Relaxed structures from a DFT study of Zr at the coincidence interface of Mo(110) with Ru(0001)

They can include metastable forms and reference structures, such as a clean host or a free molecule. Learned potentials proposed many of the starting structures, and made any amorphous part.

A periodic cell (Mo89Ru64Zr), relaxed in r2SCAN with the first 31 atoms held:
154
Lattice="-5.4571 -7.7175 0 11.8238 -2.5725 0 -0.0549 -0.0776 21.9907" pbc="T T T"
Ru -0.762 -8.306 18.39
Ru -5.352 -7.652 18.4
Ru 6.519 -7.525 18.443
Ru 1.784 -7.045 18.424
Ru 4.373 -6.079 18.427
Ru -0.421 -5.485 18.424
Ru 6.842 -4.699 18.4
Ru 9.372 -3.754 18.443
Ru 4.514 -3.25 18.439
Ru -0.374 -2.723 18.427
Ru 2.247 -1.646 18.439
Ru 4.053 -8.742 18.524
Ru -2.884 -6.584 18.488
Ru 9.046 -6.485 18.524
Ru 7.026 -2.016 18.488
Ru 2.083 -4.283 18.559
Mo -3.232 -7.916 20.695
Mo 2.267 -7.928 20.73
Mo 4.991 -7.882 20.741
Mo 7.729 -7.918 20.704
Mo -0.415 -7.815 20.73
Mo 1.317 -5.367 20.724
Mo 6.768 -5.431 20.709
Mo -1.415 -5.324 20.73
Mo 4.039 -5.251 20.724
Mo 9.545 -5.314 20.741
Mo 0.518 -2.761 20.724
Mo 5.887 -2.788 20.695
Mo 11.262 -2.821 20.709
Mo 3.181 -2.73 20.727
Mo 8.598 -2.744 20.704
Mo 1.4 -9.124 0.942
Mo 6.851 -9.132 0.947
Mo -2.243 -6.548 0.94
Mo 5.042 -3.974 0.946
Mo 7.757 -3.984 0.946
Mo 1.398 -1.397 0.947
Mo 4.132 -1.392 0.947
Mo 4.123 -9.13 0.952
Mo 5.942 -6.555 0.956
Mo 8.668 -6.554 0.953
Mo 0.494 -6.541 0.974
Mo 3.215 -6.543 0.959
Mo -0.415 -3.975 0.959
Mo 2.311 -3.969 0.963
Mo 10.488 -3.981 0.96
Mo -3.148 -7.841 3.177
Mo -0.416 -7.836 3.169
Mo 2.312 -7.842 3.171
Mo 5.039 -7.843 3.176
Mo 7.766 -7.844 3.166
Mo -1.331 -5.265 3.174
Mo 1.404 -5.265 3.176
Mo 4.133 -5.265 3.172
Mo 6.858 -5.272 3.169
Mo 9.588 -5.268 3.177
Mo 0.494 -2.691 3.175
Mo 3.224 -2.691 3.17
Mo 5.948 -2.695 3.172
Mo 8.674 -2.699 3.172
Mo 11.402 -2.7 3.168
Mo 1.405 -9.132 5.395
Mo 4.128 -9.131 5.391
Mo 6.857 -9.139 5.402
Mo -2.235 -6.559 5.393
Mo 0.497 -6.557 5.391
Mo 3.227 -6.556 5.395
Mo 5.95 -6.562 5.398
Mo 8.68 -6.557 5.398
Mo -0.406 -3.986 5.398
Mo 2.32 -3.983 5.402
Mo 5.046 -3.987 5.392
Mo 7.767 -3.984 5.397
Mo 10.5 -3.991 5.4
Mo 1.408 -1.416 5.394
Mo 4.136 -1.411 5.398
Mo -3.134 -7.854 7.618
Mo 7.775 -7.856 7.609
Mo -0.411 -7.846 7.598
Mo 2.315 -7.845 7.61
Mo 5.036 -7.847 7.605
Mo -1.321 -5.278 7.607
Mo 1.426 -5.279 7.606
Mo 4.139 -5.276 7.629
Mo 6.857 -5.285 7.615
Mo 9.588 -5.295 7.602
Mo 0.507 -2.705 7.637
Mo 3.242 -2.705 7.619
Mo 5.946 -2.699 7.62
Mo 8.682 -2.707 7.625
Mo 11.415 -2.697 7.607
Mo 6.876 -9.146 9.82
Mo 5.969 -6.673 9.85
Mo 0.477 -6.608 9.809
Mo 8.701 -6.565 9.848
Mo -0.334 -4.086 9.841
Mo 7.66 -4.021 9.84
Mo 4.197 -1.333 9.841
Mo 1.425 -9.19 9.857
Mo 4.105 -9.027 9.853
Mo -2.286 -6.562 9.855
Mo 3.23 -6.501 9.867
Mo 2.319 -4.001 9.877
Mo 5.024 -4.011 9.866
Mo 1.501 -1.443 9.867
Zr 10.423 -4.032 9.96
Ru 8.073 -7.758 12.025
Ru 1.152 -5.593 12.037
Ru 8.626 -2.347 12.034
Ru 5.661 -8.876 12.137
Ru 0.808 -8.299 12.137
Ru -3.905 -7.818 12.106
Ru -1.291 -6.806 12.137
Ru 3.642 -4.574 12.131
Ru -1.257 -4.022 12.142
Ru 6.153 -3.351 12.115
Ru 1.235 -2.895 12.111
Ru 3.365 -7.334 12.182
Ru 5.845 -5.981 12.18
Ru 8.381 -4.997 12.161
Ru 3.736 -1.907 12.159
Ru -0.828 -1.266 12.347
Ru -0.742 -8.259 14.226
Ru 6.553 -7.534 14.241
Ru 1.783 -7.063 14.23
Ru -2.94 -6.58 14.24
Ru -0.462 -5.462 14.222
Ru 7.037 -2.059 14.249
Ru 2.2 -1.619 14.248
Ru 6.388 -10.224 14.289
Ru 4.064 -8.734 14.283
Ru 9.035 -6.469 14.283
Ru 4.286 -5.992 14.257
Ru 6.828 -4.79 14.262
Ru 2.039 -4.325 14.259
Ru 9.294 -3.709 14.278
Ru 4.534 -3.265 14.251
Ru -0.27 -2.791 14.287
Ru 5.639 -8.825 16.348
Ru 0.865 -8.355 16.327
Ru -3.824 -7.878 16.309
Ru 8.134 -7.751 16.319
Ru -1.359 -6.779 16.328
Ru 5.909 -6.086 16.341
Ru 1.137 -5.605 16.292
Ru 3.618 -4.555 16.335
Ru 10.921 -3.839 16.346
Ru 6.111 -3.334 16.303
Ru 1.311 -2.921 16.342
Ru 8.604 -2.289 16.331
Ru 3.803 -1.836 16.307
Ru 3.362 -7.281 16.35
Ru 8.415 -5.019 16.351
Ru -1.19 -4.075 16.357

A periodic cell (Mo89Ru64Zr), relaxed in r2SCAN with the first 31 atoms held:
154
Lattice="-5.4571 -7.7175 0 11.8238 -2.5725 0 -0.0549 -0.0776 21.9907" pbc="T T T"
Ru -0.762 -8.306 18.39
Ru -5.352 -7.652 18.4
Ru 6.519 -7.525 18.443
Ru 1.784 -7.045 18.424
Ru 4.373 -6.079 18.427
Ru -0.421 -5.485 18.424
Ru 6.842 -4.699 18.4
Ru 9.372 -3.754 18.443
Ru 4.514 -3.25 18.439
Ru -0.374 -2.723 18.427
Ru 2.247 -1.646 18.439
Ru 4.053 -8.742 18.524
Ru -2.884 -6.584 18.488
Ru 9.046 -6.485 18.524
Ru 7.026 -2.016 18.488
Ru 2.083 -4.283 18.559
Mo -3.232 -7.916 20.695
Mo 2.267 -7.928 20.73
Mo 4.991 -7.882 20.741
Mo 7.729 -7.918 20.704
Mo -0.415 -7.815 20.73
Mo 1.317 -5.367 20.724
Mo 6.768 -5.431 20.709
Mo -1.415 -5.324 20.73
Mo 4.039 -5.251 20.724
Mo 9.545 -5.314 20.741
Mo 0.518 -2.761 20.724
Mo 5.887 -2.788 20.695
Mo 11.262 -2.821 20.709
Mo 3.181 -2.73 20.727
Mo 8.598 -2.744 20.704
Mo 1.398 -9.118 0.944
Mo 6.852 -9.126 0.946
Mo -2.244 -6.543 0.944
Mo 8.667 -6.548 0.95
Mo 5.04 -3.968 0.946
Mo 7.757 -3.979 0.947
Mo 1.399 -1.392 0.949
Mo 4.133 -1.388 0.946
Mo 4.123 -9.124 0.952
Mo 5.944 -6.551 0.959
Mo 0.495 -6.538 0.972
Mo 3.213 -6.536 0.96
Mo -0.414 -3.971 0.959
Mo 2.311 -3.963 0.964
Mo 10.488 -3.976 0.958
Mo -3.146 -7.833 3.177
Mo -0.418 -7.825 3.174
Mo 2.312 -7.831 3.172
Mo 5.036 -7.831 3.172
Mo 7.767 -7.836 3.174
Mo -1.33 -5.255 3.168
Mo 1.402 -5.253 3.181
Mo 4.133 -5.254 3.172
Mo 6.855 -5.261 3.165
Mo 9.589 -5.261 3.177
Mo 0.494 -2.68 3.178
Mo 3.224 -2.68 3.173
Mo 5.948 -2.684 3.173
Mo 8.674 -2.689 3.17
Mo 11.402 -2.69 3.167
Mo 1.405 -9.117 5.392
Mo 4.133 -9.117 5.392
Mo 6.855 -9.118 5.391
Mo -2.234 -6.546 5.402
Mo 0.496 -6.541 5.398
Mo 3.226 -6.54 5.397
Mo 5.949 -6.546 5.395
Mo 8.68 -6.543 5.393
Mo -0.41 -3.967 5.409
Mo 2.323 -3.969 5.4
Mo 5.045 -3.972 5.397
Mo 7.769 -3.972 5.392
Mo 10.495 -3.972 5.398
Mo 1.403 -1.396 5.396
Mo 4.14 -1.4 5.403
Mo -3.126 -7.816 7.606
Mo -0.401 -7.826 7.602
Mo 2.324 -7.826 7.617
Mo 5.034 -7.827 7.603
Mo 7.776 -7.832 7.609
Mo -1.322 -5.253 7.62
Mo 1.417 -5.255 7.615
Mo 4.145 -5.258 7.622
Mo 6.865 -5.267 7.616
Mo 9.585 -5.261 7.608
Mo 0.487 -2.698 7.613
Mo 3.233 -2.678 7.628
Mo 5.964 -2.691 7.622
Mo 8.672 -2.68 7.613
Mo 11.405 -2.688 7.623
Mo 6.848 -9.068 9.824
Mo 0.481 -6.581 9.819
Mo 5.981 -6.634 9.838
Mo 7.742 -3.987 9.833
Mo 4.278 -1.318 9.846
Mo 1.445 -9.158 9.856
Mo 4.149 -9.08 9.857
Mo -2.277 -6.524 9.857
Mo 3.235 -6.481 9.864
Mo 8.718 -6.519 9.856
Mo 2.333 -4.051 9.869
Mo -0.367 -3.986 9.865
Mo 5.023 -3.986 9.871
Mo 10.341 -3.987 9.857
Zr 1.411 -1.425 9.962
Ru 8.076 -7.748 12.031
Ru 1.15 -5.6 12.047
Ru 8.629 -2.356 12.025
Ru 0.81 -8.312 12.147
Ru -1.298 -6.813 12.141
Ru 3.632 -4.581 12.14
Ru 6.161 -3.358 12.101
Ru 3.725 -1.913 12.139
Ru 5.667 -8.877 12.155
Ru -3.884 -7.774 12.187
Ru 3.362 -7.354 12.162
Ru 5.847 -6.001 12.182
Ru 8.378 -5.001 12.155
Ru -1.251 -4.066 12.162
Ru 1.28 -2.979 12.191
Ru -0.804 -1.297 12.191
Ru -0.741 -8.266 14.232
Ru 6.551 -7.539 14.246
Ru 1.787 -7.073 14.233
Ru -0.459 -5.476 14.232
Ru 4.539 -3.268 14.25
Ru 7.039 -2.064 14.242
Ru 6.36 -10.259 14.276
Ru 4.061 -8.739 14.284
Ru -2.933 -6.576 14.258
Ru 9.034 -6.464 14.288
Ru 4.285 -6.001 14.254
Ru 6.828 -4.795 14.251
Ru 2.053 -4.342 14.283
Ru 9.331 -3.717 14.251
Ru -0.285 -2.766 14.268
Ru 2.209 -1.625 14.256
Ru 5.642 -8.834 16.345
Ru 0.868 -8.361 16.33
Ru -3.833 -7.88 16.309
Ru 8.134 -7.749 16.323
Ru -1.358 -6.784 16.331
Ru 5.909 -6.088 16.34
Ru 1.138 -5.613 16.298
Ru 8.417 -5.012 16.342
Ru 3.626 -4.56 16.34
Ru 10.918 -3.844 16.346
Ru 6.115 -3.339 16.3
Ru 1.302 -2.922 16.342
Ru 8.608 -2.299 16.322
Ru 3.804 -1.841 16.306
Ru 3.364 -7.287 16.352
Ru -1.185 -4.07 16.351

A periodic cell (Mo89Ru64Zr), relaxed in r2SCAN with the first 31 atoms held:
154
Lattice="-5.4571 -7.7175 0 11.8238 -2.5725 0 -0.0549 -0.0776 21.9907" pbc="T T T"
Ru -0.762 -8.306 18.39
Ru -5.352 -7.652 18.4
Ru 6.519 -7.525 18.443
Ru 1.784 -7.045 18.424
Ru 4.373 -6.079 18.427
Ru -0.421 -5.485 18.424
Ru 6.842 -4.699 18.4
Ru 9.372 -3.754 18.443
Ru 4.514 -3.25 18.439
Ru -0.374 -2.723 18.427
Ru 2.247 -1.646 18.439
Ru 4.053 -8.742 18.524
Ru -2.884 -6.584 18.488
Ru 9.046 -6.485 18.524
Ru 7.026 -2.016 18.488
Ru 2.083 -4.283 18.559
Mo -3.232 -7.916 20.695
Mo 2.267 -7.928 20.73
Mo 4.991 -7.882 20.741
Mo 7.729 -7.918 20.704
Mo -0.415 -7.815 20.73
Mo 1.317 -5.367 20.724
Mo 6.768 -5.431 20.709
Mo -1.415 -5.324 20.73
Mo 4.039 -5.251 20.724
Mo 9.545 -5.314 20.741
Mo 0.518 -2.761 20.724
Mo 5.887 -2.788 20.695
Mo 11.262 -2.821 20.709
Mo 3.181 -2.73 20.727
Mo 8.598 -2.744 20.704
Mo 1.394 -9.12 0.942
Mo 6.847 -9.128 0.946
Mo -2.247 -6.545 0.942
Mo 5.035 -3.969 0.946
Mo 7.752 -3.981 0.946
Mo 1.396 -1.394 0.947
Mo 4.13 -1.389 0.948
Mo 4.117 -9.125 0.952
Mo 5.938 -6.551 0.959
Mo 8.664 -6.552 0.952
Mo 0.49 -6.538 0.975
Mo 3.21 -6.539 0.957
Mo -0.419 -3.972 0.957
Mo 2.307 -3.965 0.965
Mo 10.484 -3.978 0.959
Mo -3.154 -7.836 3.175
Mo -0.425 -7.832 3.173
Mo 2.301 -7.835 3.175
Mo 5.028 -7.835 3.172
Mo 7.758 -7.838 3.169
Mo -1.336 -5.262 3.175
Mo 1.394 -5.26 3.175
Mo 4.122 -5.257 3.177
Mo 6.848 -5.265 3.164
Mo 9.579 -5.265 3.173
Mo 0.488 -2.687 3.177
Mo 3.216 -2.683 3.175
Mo 5.939 -2.689 3.174
Mo 8.665 -2.692 3.169
Mo 11.394 -2.693 3.164
Mo 1.394 -9.124 5.395
Mo 4.12 -9.122 5.387
Mo 6.848 -9.124 5.395
Mo 5.938 -6.552 5.394
Mo 8.669 -6.551 5.388
Mo -2.249 -6.548 5.394
Mo 0.484 -6.548 5.404
Mo 3.211 -6.544 5.402
Mo -0.42 -3.976 5.402
Mo 2.309 -3.967 5.41
Mo 5.039 -3.98 5.393
Mo 7.758 -3.979 5.394
Mo 10.486 -3.981 5.393
Mo 1.387 -1.396 5.394
Mo 4.124 -1.401 5.404
Mo -3.159 -7.842 7.629
Mo -0.421 -7.824 7.6
Mo 2.314 -7.837 7.616
Mo 5.024 -7.838 7.607
Mo 7.757 -7.838 7.607
Mo -1.34 -5.256 7.617
Mo 1.398 -5.258 7.619
Mo 4.125 -5.268 7.622
Mo 6.86 -5.28 7.608
Mo 9.578 -5.271 7.606
Mo 0.477 -2.689 7.624
Mo 3.206 -2.701 7.608
Mo 5.939 -2.697 7.629
Mo 8.671 -2.697 7.607
Mo 11.378 -2.688 7.61
Mo 6.844 -9.144 9.83
Mo 5.955 -6.65 9.84
Mo 0.481 -6.558 9.816
Mo 5.045 -4.082 9.847
Mo 7.744 -3.989 9.831
Mo 10.392 -4 9.843
Mo 1.503 -9.164 9.857
Mo 4.133 -9.082 9.855
Mo -2.322 -6.463 9.86
Mo 3.212 -6.488 9.872
Mo 8.702 -6.522 9.854
Mo -0.372 -3.962 9.867
Mo 2.298 -3.985 9.881
Mo 1.293 -1.428 9.851
Zr 4.179 -1.325 9.956
Ru 8.073 -7.756 12.034
Ru 1.152 -5.592 12.036
Ru 8.633 -2.362 12.037
Ru 5.664 -8.865 12.15
Ru 0.818 -8.304 12.149
Ru -3.848 -7.858 12.082
Ru -1.288 -6.812 12.149
Ru 3.654 -4.584 12.127
Ru 6.139 -3.342 12.078
Ru 1.267 -2.902 12.128
Ru 3.381 -7.352 12.166
Ru 5.858 -6.001 12.186
Ru 8.386 -5.004 12.152
Ru -1.25 -4.073 12.161
Ru -0.804 -1.289 12.191
Ru 3.732 -1.937 12.305
Ru 6.56 -7.544 14.242
Ru 1.795 -7.068 14.233
Ru -2.943 -6.584 14.238
Ru -0.452 -5.478 14.233
Ru 9.335 -3.72 14.244
Ru 7.044 -2.07 14.238
Ru 6.382 -10.26 14.255
Ru 4.068 -8.744 14.283
Ru -0.72 -8.245 14.263
Ru 9.036 -6.469 14.282
Ru 4.293 -6.001 14.258
Ru 6.834 -4.794 14.253
Ru 2.049 -4.33 14.273
Ru 4.566 -3.299 14.278
Ru -0.276 -2.769 14.26
Ru 2.176 -1.61 14.277
Ru 5.649 -8.839 16.341
Ru 0.877 -8.363 16.333
Ru -3.836 -7.87 16.311
Ru 8.138 -7.752 16.321
Ru -1.364 -6.777 16.332
Ru 5.915 -6.089 16.34
Ru 1.141 -5.611 16.295
Ru 8.421 -5.012 16.341
Ru 3.623 -4.565 16.344
Ru 10.922 -3.841 16.34
Ru 6.129 -3.341 16.309
Ru 1.301 -2.924 16.344
Ru 8.614 -2.301 16.322
Ru 3.806 -1.842 16.311
Ru 3.369 -7.288 16.351
Ru -1.183 -4.07 16.35

A periodic cell (Mo89Ru64Zr), relaxed in r2SCAN with the first 31 atoms held:
154
Lattice="-5.4571 -7.7175 0 11.8238 -2.5725 0 -0.0549 -0.0776 21.9907" pbc="T T T"
Ru -0.762 -8.306 18.39
Ru -5.352 -7.652 18.4
Ru 6.519 -7.525 18.443
Ru 1.784 -7.045 18.424
Ru 4.373 -6.079 18.427
Ru -0.421 -5.485 18.424
Ru 6.842 -4.699 18.4
Ru 9.372 -3.754 18.443
Ru 4.514 -3.25 18.439
Ru -0.374 -2.723 18.427
Ru 2.247 -1.646 18.439
Ru 4.053 -8.742 18.524
Ru -2.884 -6.584 18.488
Ru 9.046 -6.485 18.524
Ru 7.026 -2.016 18.488
Ru 2.083 -4.283 18.559
Mo -3.232 -7.916 20.695
Mo 2.267 -7.928 20.73
Mo 4.991 -7.882 20.741
Mo 7.729 -7.918 20.704
Mo -0.415 -7.815 20.73
Mo 1.317 -5.367 20.724
Mo 6.768 -5.431 20.709
Mo -1.415 -5.324 20.73
Mo 4.039 -5.251 20.724
Mo 9.545 -5.314 20.741
Mo 0.518 -2.761 20.724
Mo 5.887 -2.788 20.695
Mo 11.262 -2.821 20.709
Mo 3.181 -2.73 20.727
Mo 8.598 -2.744 20.704
Mo 1.395 -9.109 0.943
Mo 6.847 -9.117 0.944
Mo -2.247 -6.535 0.944
Mo 5.036 -3.959 0.946
Mo 7.754 -3.971 0.946
Mo 1.397 -1.384 0.948
Mo 4.131 -1.38 0.944
Mo 4.121 -9.117 0.952
Mo 0.49 -6.528 0.974
Mo 3.21 -6.528 0.959
Mo 5.941 -6.542 0.96
Mo 8.666 -6.541 0.951
Mo -0.417 -3.963 0.961
Mo 2.307 -3.955 0.963
Mo 10.486 -3.968 0.959
Mo -3.15 -7.815 3.171
Mo -0.424 -7.81 3.173
Mo 2.307 -7.815 3.171
Mo 5.032 -7.816 3.172
Mo 7.763 -7.819 3.173
Mo -1.334 -5.239 3.175
Mo 1.397 -5.24 3.179
Mo 4.126 -5.238 3.172
Mo 6.849 -5.245 3.164
Mo 9.581 -5.244 3.175
Mo 0.488 -2.667 3.178
Mo 3.215 -2.664 3.176
Mo 5.941 -2.668 3.172
Mo 8.668 -2.673 3.168
Mo 11.399 -2.675 3.169
Mo 1.395 -9.092 5.39
Mo 4.125 -9.094 5.387
Mo 6.855 -9.098 5.394
Mo -2.239 -6.518 5.403
Mo 0.492 -6.52 5.395
Mo 3.217 -6.517 5.4
Mo 5.943 -6.523 5.393
Mo 8.668 -6.517 5.389
Mo -0.42 -3.944 5.401
Mo 2.311 -3.947 5.405
Mo 5.034 -3.948 5.393
Mo 7.758 -3.948 5.391
Mo 10.486 -3.949 5.397
Mo 1.396 -1.377 5.406
Mo 4.127 -1.372 5.407
Mo -3.145 -7.8 7.628
Mo -0.415 -7.8 7.602
Mo 2.321 -7.802 7.609
Mo 5.035 -7.803 7.602
Mo 7.765 -7.805 7.609
Mo -1.338 -5.234 7.605
Mo 1.397 -5.219 7.624
Mo 4.135 -5.232 7.622
Mo 6.842 -5.231 7.61
Mo 9.577 -5.227 7.615
Mo 5.943 -2.655 7.627
Mo 11.395 -2.651 7.613
Mo 0.496 -2.63 7.617
Mo 3.23 -2.649 7.629
Mo 8.655 -2.645 7.6
Mo 6.861 -9.103 9.83
Mo 4.125 -9.031 9.847
Mo 0.506 -6.61 9.819
Mo 5.962 -6.615 9.838
Mo 8.627 -6.485 9.846
Mo 7.731 -3.955 9.833
Mo 10.354 -3.83 9.84
Mo 4.194 -1.278 9.847
Mo 1.417 -9.136 9.856
Mo -2.296 -6.508 9.857
Mo 3.223 -6.447 9.861
Mo 5.011 -3.953 9.874
Mo 2.39 -3.932 9.877
Mo 1.432 -1.367 9.882
Zr -0.369 -3.883 9.963
Ru 8.067 -7.767 12.033
Ru 1.182 -5.617 12.048
Ru 8.628 -2.366 12.016
Ru 5.661 -8.898 12.142
Ru -3.886 -7.838 12.111
Ru -1.285 -6.82 12.129
Ru 8.386 -5.018 12.149
Ru 3.65 -4.596 12.149
Ru 6.172 -3.372 12.11
Ru 3.746 -1.938 12.148
Ru 0.82 -8.319 12.155
Ru 3.37 -7.357 12.157
Ru 5.86 -6.02 12.19
Ru 1.316 -2.928 12.166
Ru -0.783 -1.371 12.165
Ru -1.305 -4.119 12.27
Ru -0.738 -8.275 14.23
Ru -5.453 -7.711 14.247
Ru 6.553 -7.559 14.242
Ru 1.796 -7.08 14.242
Ru -2.935 -6.592 14.247
Ru 9.344 -3.728 14.236
Ru 7.046 -2.075 14.24
Ru 4.067 -8.753 14.278
Ru 9.019 -6.469 14.31
Ru 4.294 -6.013 14.26
Ru -0.433 -5.515 14.252
Ru 6.834 -4.806 14.256
Ru 2.056 -4.349 14.274
Ru 4.548 -3.282 14.254
Ru -0.259 -2.782 14.28
Ru 2.213 -1.627 14.261
Ru 5.645 -8.848 16.34
Ru 0.871 -8.368 16.332
Ru -3.834 -7.884 16.303
Ru 8.131 -7.764 16.325
Ru 3.37 -7.296 16.35
Ru -1.361 -6.793 16.331
Ru 5.914 -6.096 16.342
Ru 1.151 -5.618 16.307
Ru 8.418 -5.01 16.344
Ru 3.628 -4.566 16.34
Ru 6.12 -3.344 16.302
Ru 1.313 -2.929 16.345
Ru 8.614 -2.307 16.319
Ru 3.81 -1.846 16.309
Ru -0.904 -1.279 16.339
Ru -1.181 -4.079 16.353

A periodic cell (Mo89Ru64Zr), relaxed in r2SCAN with the first 31 atoms held:
154
Lattice="-5.4571 -7.7175 0 11.8238 -2.5725 0 -0.0549 -0.0776 21.9907" pbc="T T T"
Ru -0.762 -8.306 18.39
Ru -5.352 -7.652 18.4
Ru 6.519 -7.525 18.443
Ru 1.784 -7.045 18.424
Ru 4.373 -6.079 18.427
Ru -0.421 -5.485 18.424
Ru 6.842 -4.699 18.4
Ru 9.372 -3.754 18.443
Ru 4.514 -3.25 18.439
Ru -0.374 -2.723 18.427
Ru 2.247 -1.646 18.439
Ru 4.053 -8.742 18.524
Ru -2.884 -6.584 18.488
Ru 9.046 -6.485 18.524
Ru 7.026 -2.016 18.488
Ru 2.083 -4.283 18.559
Mo -3.232 -7.916 20.695
Mo 2.267 -7.928 20.73
Mo 4.991 -7.882 20.741
Mo 7.729 -7.918 20.704
Mo -0.415 -7.815 20.73
Mo 1.317 -5.367 20.724
Mo 6.768 -5.431 20.709
Mo -1.415 -5.324 20.73
Mo 4.039 -5.251 20.724
Mo 9.545 -5.314 20.741
Mo 0.518 -2.761 20.724
Mo 5.887 -2.788 20.695
Mo 11.262 -2.821 20.709
Mo 3.181 -2.73 20.727
Mo 8.598 -2.744 20.704
Mo 1.403 -9.107 0.943
Mo 6.856 -9.116 0.947
Mo -2.239 -6.533 0.942
Mo 5.046 -3.958 0.944
Mo 7.76 -3.968 0.947
Mo 1.403 -1.381 0.945
Mo 4.137 -1.378 0.947
Mo 4.126 -9.114 0.952
Mo 0.498 -6.527 0.977
Mo 3.218 -6.526 0.959
Mo 5.946 -6.539 0.96
Mo 8.672 -6.539 0.952
Mo -0.409 -3.961 0.958
Mo 2.315 -3.953 0.965
Mo 10.493 -3.966 0.96
Mo -3.134 -7.812 3.177
Mo -0.406 -7.804 3.173
Mo 2.321 -7.81 3.174
Mo 5.045 -7.812 3.173
Mo 7.775 -7.815 3.169
Mo -1.321 -5.236 3.173
Mo 1.411 -5.235 3.182
Mo 4.138 -5.232 3.179
Mo 6.863 -5.24 3.166
Mo 9.595 -5.24 3.172
Mo 0.505 -2.663 3.18
Mo 3.233 -2.659 3.168
Mo 5.954 -2.662 3.177
Mo 8.682 -2.668 3.169
Mo 11.412 -2.67 3.165
Mo 1.42 -9.087 5.393
Mo 4.146 -9.088 5.391
Mo 6.875 -9.091 5.389
Mo -2.222 -6.512 5.395
Mo 0.509 -6.512 5.399
Mo 3.243 -6.515 5.399
Mo 5.965 -6.517 5.394
Mo 8.693 -6.515 5.391
Mo -0.405 -3.935 5.397
Mo 2.328 -3.942 5.417
Mo 5.056 -3.94 5.4
Mo 7.78 -3.942 5.389
Mo 10.51 -3.944 5.396
Mo 1.417 -1.368 5.399
Mo 4.148 -1.365 5.412
Mo -3.128 -7.791 7.627
Mo -0.396 -7.797 7.595
Mo 2.345 -7.786 7.624
Mo 5.07 -7.8 7.602
Mo 7.792 -7.795 7.606
Mo -1.303 -5.207 7.625
Mo 1.444 -5.189 7.598
Mo 4.166 -5.215 7.626
Mo 6.881 -5.226 7.613
Mo 9.599 -5.215 7.601
Mo 11.423 -2.65 7.614
Mo 0.516 -2.635 7.628
Mo 3.25 -2.635 7.632
Mo 5.975 -2.648 7.628
Mo 8.695 -2.646 7.607
Mo 6.879 -9.101 9.827
Mo 6.022 -6.591 9.835
Mo 7.771 -3.944 9.826
Mo 10.425 -3.915 9.836
Mo 4.196 -1.294 9.847
Mo 1.46 -9.188 9.866
Mo 4.16 -9.036 9.854
Mo -2.327 -6.507 9.863
Zr 0.503 -6.529 9.914
Mo 8.737 -6.482 9.854
Mo 3.36 -6.425 9.855
Mo 2.342 -3.924 9.894
Mo 5.046 -3.936 9.881
Mo -0.36 -3.798 9.854
Mo 1.431 -1.38 9.885
Ru 8.077 -7.762 12.023
Ru 8.628 -2.363 12.023
Ru 5.658 -8.888 12.142
Ru -3.9 -7.831 12.116
Ru 3.32 -7.364 12.143
Ru 8.365 -5.017 12.144
Ru 3.636 -4.586 12.139
Ru -1.239 -4.137 12.142
Ru 6.181 -3.384 12.112
Ru 1.273 -2.918 12.137
Ru 3.736 -1.934 12.149
Ru 0.802 -8.375 12.179
Ru -1.348 -6.849 12.177
Ru 5.824 -6.029 12.189
Ru 1.174 -5.555 12.166
Ru -0.817 -1.328 12.191
Ru -0.746 -8.281 14.248
Ru 6.551 -7.554 14.236
Ru 1.784 -7.09 14.245
Ru -0.468 -5.496 14.247
Ru 9.328 -3.731 14.237
Ru 6.365 -10.275 14.254
Ru 4.059 -8.744 14.273
Ru -2.954 -6.589 14.254
Ru 9.038 -6.476 14.272
Ru 4.278 -6.015 14.26
Ru 6.825 -4.815 14.252
Ru 2.045 -4.334 14.283
Ru 4.54 -3.282 14.255
Ru -0.284 -2.787 14.26
Ru 7.043 -2.082 14.254
Ru 2.201 -1.628 14.255
Ru 5.641 -8.844 16.339
Ru 0.864 -8.37 16.337
Ru -3.839 -7.885 16.306
Ru 8.133 -7.756 16.318
Ru 3.364 -7.295 16.349
Ru -1.368 -6.792 16.337
Ru 5.908 -6.099 16.34
Ru 1.138 -5.615 16.306
Ru 8.418 -5.021 16.34
Ru 3.625 -4.566 16.34
Ru -1.189 -4.076 16.349
Ru 10.915 -3.851 16.34
Ru 6.115 -3.349 16.304
Ru 1.3 -2.922 16.34
Ru 8.612 -2.307 16.319
Ru 3.801 -1.848 16.31
